According to GGA-PBEsol, KLaHfTiO$_{6}$ (F$\bar{4}$3m) (at p = 6 GPa) has an electron band mass of 0.58 m_0. According to r²SCAN, RbCdF$_{3}$ (rubidium cadmium fluoride) (Pm$\bar{3}$m) ((110) biaxial strain, ε = -2.25%) has an electron band mass of 0.44 m_0. At the r²SCAN level, ordered Si$_{0.5}$Ge$_{0.5}$ (Imm2) shows an electron band mass of 0.26 m_0. At the GGA-PBEsol level, BaFe$_{2}$TiO$_{6}$ (R3) (remark: doubtful) shows an electron band mass of 4.96 m_0.